Calculations on the Br⁻ + Be channel in DEA to gaseous BeBr with CCSD(T)//ωB97X-D3(BJ) (remark: not checked against measurements) yield a thermodynamic threshold energy at 0 K of -0.20 eV.

With r²SCAN-D4//ωB97X-D3(BJ), we obtain for the gas-phase reaction e + Ru(C6H6) → C6H6⁺ + Ru + 2e (remark: not checked against measurements; an atom's spin-orbit lowering may be too small) a thermodynamic threshold energy at 0 K of 10.92 eV.

Calculations on the gas-phase dissociative electron attachment e⁻ + SiH2(vinyl) → SiH(vinyl)⁻ + H with PBE0-D3(BJ)//ωB97X-D3(BJ) (remark: not checked against measurements) yield a thermodynamic threshold energy at 0 K of 1.78 eV.

Calculations on the gas-phase dissociative electron attachment e⁻ + hmds → (CH3)3SiN + SiMe3⁻ (parent molecule: bis(trimethylsilyl)aminyl radical) with ωB97M-V//ωB97X-D3(BJ) (remark: not checked against measurements) yield a thermodynamic threshold energy at 0 K of 3.53 eV.

With ωB97M-V//ωB97X-D3(BJ), we obtain for the gas-phase ion-pair formation e⁻ + ZnEt(NHMe) → Zn(NHMe)⁻ + C2H5⁺ + e⁻ (remark: not checked against measurements) a thermodynamic threshold energy at 0 K of 9.71 eV.

Calculations on the gas-phase dissociative electron attachment e⁻ + SnCl3(NEtMe) → SnCl3 + NEtMe⁻ with B2GP-PLYP-D3(BJ)//ωB97X-D3(BJ) (remark: not checked against measurements) yield a thermodynamic threshold energy at 0 K of 1.98 eV.

With PBE0-D3(BJ)//ωB97X-D3(BJ), we obtain for the gas-phase DEA reaction VOF3 + e⁻ → VOF2 + F⁻ (remark: not checked against measurements) a thermodynamic threshold energy at 0 K of 1.60 eV.

With PBE0-D3(BJ)//ωB97X-D3(BJ), we obtain for the gas-phase ion-pair formation e⁻ + GaMe2F → GaMe2⁺ + F⁻ + e⁻ (remark: not checked against measurements) a thermodynamic threshold energy at 0 K of 8.35 eV.

Calculations on the gas-phase dissociative electron attachment e⁻ + LaMe → La + CH3⁻ with ωB97M-V//ωB97X-D3(BJ) (remark: not checked against measurements; an atom's spin-orbit lowering may be too small) yield a thermodynamic threshold energy at 0 K of 2.62 eV.

Calculations on the gas-phase dissociative ionization e⁻ + O3 → O2⁺ + O + 2 e⁻ (parent molecule: ozone) with CCSD(T)//ωB97X-D3(BJ) yield a thermodynamic threshold energy at 0 K of 12.73 eV.

With CCSD(T)//ωB97X-D3(BJ), we obtain for the gas-phase dissociative ionization e⁻ + SiI(NMe2) → Si(NMe2) + I⁺ + 2 e⁻ (remark: not checked against measurements) a thermodynamic threshold energy at 0 K of 13.20 eV.

Calculations on the gas-phase dissociative electron attachment e⁻ + ZnMe(CH2SiMe3) → Zn(CH2SiMe3)⁻ + CH3 with B2GP-PLYP-D3(BJ)//ωB97X-D3(BJ) (remark: not checked against measurements) yield a thermodynamic threshold energy at 0 K of 2.01 eV.